Simulation summary

crystal  symmetry  case  method  remark  result
Ba3CaTe4  P4/mmm  -  r2SCAN+D3(BJ)  -  average ε_∞ 5.464; isotropically averaged refractive index n(λ → ∞) 2.338
K2AgSbO4  I-4  (001) biaxial strain, ε = -2%  DFT (PBEsol)  doubtful  average ε_∞ 3.910; isotropically averaged refractive index n(λ → ∞) 1.977
Lu2BiAsO8  C2  (001) in-plane biaxial strain of +2.4%, no out-of-plane cell relaxation  DFT (PBEsol)  doubtful  average ε_∞ 5.464; isotropically averaged refractive index n(λ → ∞) 2.337
Ga2TaAsO8  Cmmm  (010) biaxial strain, ε = -3.6%  EV93  -  average ε_∞ 4.371; isotropically averaged refractive index n(λ → ∞) 2.091
Na2Ag2ThS4  C2/m  -  r2SCAN+D4  -  average ε_∞ 5.236; isotropically averaged refractive index n(λ → ∞) 2.288
Cs2K2H3Br  Pmmm  -  DFT (PBEsol)  -  average ε_∞ 2.893; isotropically averaged refractive index n(λ → ∞) 1.701
CsRbLi2I4  Imm2  (100) in-plane biaxial strain of +2%, no out-of-plane cell relaxation  r2SCAN meta-GGA  -  average ε_∞ 2.849; isotropically averaged refractive index n(λ → ∞) 1.688
barium calcium tantalate  P-3m1  -  DFT-LDA  -  average ε_∞ 4.619; isotropically averaged refractive index n(λ → ∞) 2.149; birefringence Δn (n_e − n_o) -0.035
RbGaH4  F-43m  (111) biaxial strain, ε = +0.5%  r2SCAN meta-GGA  -  average ε_∞ 2.507; isotropically averaged refractive index n(λ → ∞) 1.583; birefringence Δn (n_e − n_o) 0.000
Fr4ZnP2  R-3m  -  DFT (PBEsol)  doubtful  average ε_∞ 6.048; isotropically averaged refractive index n(λ → ∞) 2.459
ordered Mo0.75W0.25N2  P-6m2  -  DFT (PBEsol)  -  average ε_∞ 14.74; isotropically averaged refractive index n(λ → ∞) 3.839
Al2Ga2P2AsSb  Pmm2  -  DFT (PBEsol)  doubtful  average ε_∞ 11.40; isotropically averaged refractive index n(λ → ∞) 3.377
Cd2BeS2Te  I-4m2  -  DFT (PBEsol)  doubtful  average ε_∞ 7.570; isotropically averaged refractive index n(λ → ∞) 2.751
K2AcScSe4  P2/m  -  EV93  -  average ε_∞ 5.210; isotropically averaged refractive index n(λ → ∞) 2.283
K3Cu3P2  R-3m  -  GAM  -  average ε_∞ 6.314; isotropically averaged refractive index n(λ → ∞) 2.513
CsCd2BO3Cl2  R32  -  DFT (PBEsol)  -  average ε_∞ 2.582; isotropically averaged refractive index n(λ → ∞) 1.607; birefringence Δn (n_e − n_o) -0.017
ordered Hf0.25Zr0.75O2  P1  -  r2SCAN+D3(BJ)  -  average ε_∞ 4.777; isotropically averaged refractive index n(λ → ∞) 2.186
ordered Sr0.5Ca0.5I2  Cmmm  -  DFT (PBEsol)  -  average ε_∞ 3.663; isotropically averaged refractive index n(λ → ∞) 1.914
CsRbK2Au2Sb2  Pm  -  DFT (PBEsol)  doubtful  average ε_∞ 7.700; isotropically averaged refractive index n(λ → ∞) 2.775
GaAuO3  Cmmm  -  r2SCAN meta-GGA  -  average ε_∞ 6.143; isotropically averaged refractive index n(λ → ∞) 2.478
Be4HgS5  R3m  -  DFT (PBEsol)  doubtful  average ε_∞ 6.276; isotropically averaged refractive index n(λ → ∞) 2.505
KSrRhH6  F-43m  (110) biaxial strain, ε = +1%  HLE16  -  average ε_∞ 3.177; isotropically averaged refractive index n(λ → ∞) 1.782
orthorhombic LaYO3  Pnma  -2.4% biaxial strain in the (001) plane  r2SCAN+D3(BJ)-ATM  -  average ε_∞ 4.281; isotropically averaged refractive index n(λ → ∞) 2.069
Y2C3N6  C2/m  -  DFT (PBEsol)  -  average ε_∞ 4.645; isotropically averaged refractive index n(λ → ∞) 2.155
CaMgHgF6  Imm2  -  DFT (PBEsol)  -  average ε_∞ 2.728; isotropically averaged refractive index n(λ → ∞) 1.652
PbSe2O6  P21/c  -  r2SCAN meta-GGA  -  average ε_∞ 4.105; isotropically averaged refractive index n(λ → ∞) 2.026
K2PdS2  Cmc2_1  -  r2SCAN+D3(BJ)-ATM  -  average ε_∞ 5.048; isotropically averaged refractive index n(λ → ∞) 2.247
Sr2ScO3Cl  P4/nmm  +3% strain along [110], no Poisson relaxation  DFT (PBEsol)  -  average ε_∞ 3.877; isotropically averaged refractive index n(λ → ∞) 1.969
RbNa2TaSe4  I-42m  -  r2SCAN meta-GGA  -  average ε_∞ 3.955; isotropically averaged refractive index n(λ → ∞) 1.989; birefringence Δn (n_e − n_o) 0.014
GeTiO4  Cc  -  HLE16  -  average ε_∞ 2.646; isotropically averaged refractive index n(λ → ∞) 1.627
Cd2GeSe4  I-42m  -  r2SCAN+D3(BJ)-ATM  -  average ε_∞ 6.142; isotropically averaged refractive index n(λ → ∞) 2.478
GaAl4PN4  P1  -  r2SCAN meta-GGA  -  average ε_∞ 5.508; isotropically averaged refractive index n(λ → ∞) 2.347